Formula & Space group & Method & Remark & Enthalpy of mixing ΔH$_{mix}$ from the Cm end members Sn$_{3}$Si$_{4}$C$_{3}$ and Sn$_{3}$Ge$_{4}$C$_{3}$ [meV/atom] \\
\hline
Sn$_{3}$SiGe$_{3}$C$_{3}$ & Cm, #8 & r²SCAN & doubtful: the cell and its end members may not have kept one structure & 51.70 \\